According to rev-vdW-DF2, CH3 adsorbed on Si-terminated C54-TiSi2(111) has a smallest bond length between C of the adsorbate and Si of the surface of 1.91 angstrom and a longest C-H bond length in the adsorbate of 1.12 angstrom.